Calculated properties

orthorhombic Nb1 O4 V1 (Cmmm), ferromagnetic (001) planes stacked antiferromagnetically | PBE+U (remark: doubtful: it includes the strain energy of another functional's geometry) | energy relative to the solution obtained from ferromagnetic initial spins: 314.3 meV per V atom